Computed values

hybrid DFT (HSE06) run on monoclinic HfO2 (P21/c), W on Hf's site next to interstitial O, charge -1, spin 1/2, about C1 symmetry, nucleus: Hf with 7 O at 2.03 to 2.32 Å, 3.4 Å from the atom with the most spin, mean of 2 alike (remark: hardly checked against measurements for such a metal; the isotropic part lacks core polarization) finished: Hf-177 isotropic HFCC = 10.8 MHz, axial part (A∥ − A_iso)/2 of the ¹⁷⁷Hf hyperfine tensor = 0.50 MHz
PBEsol on HSE06 geometries run on HfSiO₄ (I4₁/amd), substitutional P on the Si site neighboring substitutional B on the Si site, charge +1, spin 1/2, about Cs symmetry, nucleus: Hf with 8 O at 2.06 to 2.32 Å, 2.32 Å from the atom with the most spin (remark: the isotropic part lacks core polarization) finished: Hf-177 isotropic HFCC = -8.62 MHz, axial part (A∥ − A_iso)/2 of the ¹⁷⁷Hf hyperfine tensor = -0.46 MHz
PBEsol on HSE06 geometries run on ordered Hf₀.₅Zr₀.₅O₂ (Pc), substitutional La on the Zr site neighboring substitutional Ga on the Hf site, polar orthorhombic phase, Hf and Zr in alternate (001) planes, charge -1, spin 1/2, about C1 symmetry, nucleus: Hf with 7 O at 2.02 to 2.31 Å, 2.12 Å from the atom with the most spin (remark: this charge is never the stable one; the isotropic part lacks core polarization) finished: Hf-177 isotropic HFCC = -6.27 MHz, axial part (A∥ − A_iso)/2 of the ¹⁷⁷Hf hyperfine tensor = 1.30 MHz